Calculated properties

ωB97M-V/SMD//B3LYP-D4 with no outer waters predicts that C2H2N3⁻ in water (singlet; ligand, in any protonation state: 1,2,4-triazole) has an energy of the highest occupied molecular orbital of -8.718 eV, a LUMO level (possibly a diffuse orbital) of 1.542 eV, a continuum solvation energy of -270.0 kJ mol⁻¹ and a dipole moment about the center of mass of 2.23 D.